DFT results

HSE predicts that Tl2V8O21 in C2/m has a computed band gap of 2.20 eV. r²SCAN gives Ni2RhZnC in P4/mmm a computed band gap of 0.00 eV. HSE gives Gd10S19 in P42/n a computed band gap of 1.24 eV. r²SCAN predicts that Hf3Ni2Cu3 in P-62m has a computed band gap of 0.00 eV. HSE predicts that GdReH9 in P63/mmc has a computed band gap of 0.58 eV. HSE predicts that Cs2Ce2USe6 in C2/m has a computed band gap of 2.63 eV. HSE predicts that PZT 75/25 in Cm has a computed band gap of 3.98 eV. r²SCAN predicts that YMgCu2Ge2 in P-3m1 has a computed band gap of 0.00 eV.